* Nb₄AsP₃ (Cc, #9): PBEsol calculated E_LUMO − E_HOMO 0.000 eV
* (010) PtPdSi₂ surface (Pmn2₁, #31), 16.6 Å thick layer: PBEsol mean density of states in a window of roughly ±0.2 eV centred on E_F 0.364 states/eV per atom
* In₃GaSe₃S (P3m1, #156), neutral Ga vacancy defect (Vac(Ga)), supercell size: 32 atoms: PBE+D3(BJ) average nearest-neighbor outward relaxation at the defect site -0.549 angstrom, greatest distance moved by any host atom 1.185 angstrom
* (112̄0) InGaP₂ surface (P3m1, #156), 6.0 Å thick layer: PET-MAD-S 1.6+D3(BJ) (machine-learned potential) E_surf 0.9 J/m2
* SnSi2Ge3 (I-4m2), neutral Si vacancy, 30-atom cell, from the pure elements: PBEsol ΔE_f 2.1 eV
* K₂AgSb (Cmcm, #63): PBEsol (remark: doubtful: it includes the strain energy of another functional's geometry) formation enthalpy -0.4 eV atom⁻¹
* NbMoSe4 (P-6m2): rev-vdW-DF2 (remark: doubtful) mean density of states in a window of roughly ±0.4 eV centred on E_F 0.397 states/eV per atom
* Ni4GeSi3 (R3): PBE mean density of states in a window of roughly ±0.4 eV centred on E_F 0.388 states/eV per atom
* (112̄0) AgCuAl₂O₄ surface (P6̄m2, #187), 7.3 Å thick layer: vdW-DF-cx calculated minimum direct energy gap 1.130 eV
* HfSTe (P3m1, #156), 2D sheet, 3 layers thick: PBE+D3(BJ) (remark: doubtful) vacuum work function 4.6 eV
* MgZn3O4 (P-4m2), In substituting for Zn (site 2 of 2), 1 in 12: PBE unit cell dimension a 3.305 angstrom, lattice parameter c 9.261 angstrom, mean dopant-site bond length (CN = 4) 2.120 angstrom, ΔV_atom/V_atom 2.571 %
* hexagonal iron monogermanide: PBE unit cell dimension a 4.969 angstrom, lattice parameter c 4.058 angstrom [experiment: a = 5.002, c = 4.055 Å (hexagonal B35 (CoSn type))]
* CuAl₆ (C2/m, #12), neutral O interstitial (Oᵢ), supercell of 28 atoms, under copper-rich conditions: SevenNet-l3i5 (machine-learned potential) ΔE_f -3.4 eV
* (101̄0) wurtzite aluminium nitride surface (P6₃mc, #186), 8.1 Å thick layer: PBE E_vac − E_CBM 3.1 eV [experiment: AlN (P63mc): electron affinity 1.9 eV]
* SiGe (P6₃mc, #186), Al substituting for Si (Al(Si)) (site 2 of 2), substituted fraction x = 1/16: PBEsol energy of substitution 0.5 eV
* HfAlN (Pmn21): r2SCAN mean density of states in a window of roughly ±0.4 eV centred on E_F 0.231 states/eV per atom